DFT results

Crystal, System, Method, Mean d(O-Mo) of the bonds to the surface [Å], Mean d(C-Mo) of the bonds to the surface [Å], Mean Bader charge of the largest adsorbed fragment of a molecule [e], "Inhibitor-induced change in the dipole moment of the cell, relative to the uninhibited surface, positive if its positive end points away from the surface [e Å]"
bare Mo(110), "inhibitor layer of phenol (bound by phenol → C6H5O* + ½ H2), 1.54 nm² cell, 0.7 molecules per nm²", r2SCAN+rVV10, 2.26, 2.41, -1.69, 0.41